compound; symmetry; system; method; remark; result
Al vacancy in the near-interface region of SiO2 on polar-face Al0.25Ga0.75N; -; 3.9 Å into the Al0.25Ga0.75N from interface 2, the N face, (000-1), of Al0.25Ga0.75N against SiO2, at a site bonded to 4 N, Fermi level at the VBM of Al0.25Ga0.75N, against fcc Al; HSE06; "one site in one model; a broken-symmetry spin state; a hybrid's energy for a metal is a doubtful reference; not checked against measurements"; E_f (q = +1) 8.80 eV
TiN (titanium nitride); Fm-3m; Cd diffusion via vacancies, on Ti's site, paired with a vacancy of Ti; RPBE on r2SCAN geometries; "not checked against measurements; activation energies built on it missed their lab check"; "migration energy for three-dimensional diffusion 3.20 eV; E_saddle,max (solute hops) − E_min (solute–vacancy pair) 1.06 eV"
α-cristobalite SiO2(101) with 4.9 single silanols per nm²; -; "reaction Ta-O-H* + InMe3 → Ta-O-InMe2* + CH4 (next cycle's ligand exchange; following O-H* + TaCl5 → O-TaCl4* + HCl and then O-TaCl4* + H2O → O-TaCl3(OH)* + HCl and then O-TaCl3(OH)* + H2O → O-TaCl2(OH)2* + HCl and then O-TaCl2(OH)2* + H2O → O-TaCl(OH)3* + HCl and then O-TaCl(OH)3* + H2O → O-Ta(OH)4* + HCl; the grafted Ta is bonded to one O and one OH of the surface), 1.63 nm² cell"; HSE06-D3(BJ)//r2SCAN+rVV10; not checked against measurements; "adsorption energy E_ads of the reactant (negative = exothermic) -1.01 eV; reaction energy after byproduct desorption, relative to the separated reactants -2.03 eV; ΔE (separated reactants → adsorbed products, before desorption) -2.15 eV; desorption energy of the gas-phase product 0.11 eV"
interstitial oxygen near the interface between SiO2 and Si(111); -; 5.6 Å into the amorphous SiO2 from interface 2, bonded to 2 Si at charge 0, bonded to 2 Si at charge -2; HSE06; "one site in one model; the defect moves or rebonds away from this site; this method missed its lab check"; Fermi contact coupling of 17O at the atom carrying the most spin, charge state -1 -42.5 MHz